Calculations on cadmium dissolved at low concentration in tetragonal Hf3Ge2 (hafnium germanide) [#127] with r2SCAN meta-GGA yield a ΔH_sol(Cd on Ge site) of 1.34 eV, a Ge-site substitutional solution enthalpy of Cd at solute saturation of 1.34 eV, a volume change per Cd atom substituting for Ge of 7.1 Å^3 and a binding energy E_bind of the Cd–vacancy pair (Cd on the Ge sublattice) of -0.19 eV.